monoclinic HfO2 (P21/c), (F(O) + F(i)) complex, charge +1, spin 1/2, on the O site with 3 Hf at a mean 2.08 Å, about C1 symmetry, nucleus: Hf with 7 O at 2.06 to 2.20 Å, 2.16 Å from the atom with the most spin; DD-PBE0 on HSE06 geometries (remark: a lower, rearranged state exists; the isotropic part lacks core polarization); isotropic ¹⁷⁷Hf hyperfine coupling a -18.7 MHz; axial ¹⁷⁷Hf hyperfine coupling b (A∥ = a + 2b) -0.77 MHz